DFT results

bare Mo(110) vs. a-SiO2 (4.1 OH/nm²), initial uptake of Mo(CO)6 after the inhibitor 2,2,6,6-tetramethyl-3,5-heptanedione (enol) (100 Pa; a full layer wherever it stays), precursor at 10 Pa by transition-state theory on optB88-vdW//r2SCAN+rVV10 (no better than guessing on published processes) (remark: r2SCAN+rVV10 missed its lab check on sticking probabilities; first steps on ideal surfaces, not a film's selectivity; one patch of a glass that a learned potential made; the slab has a lower form; this approach missed its lab check on selectivity; uptake on Mo(110) is rough; uptake on SiO2 is rough) → log10 of the Mo(110)/SiO2 uptake rate ratio at 150 °C 6.4, log10 of the Mo(110)/SiO2 uptake rate ratio at 250 °C 13.6, log10 of the Mo(110)/SiO2 uptake rate ratio at 350 °C 11.2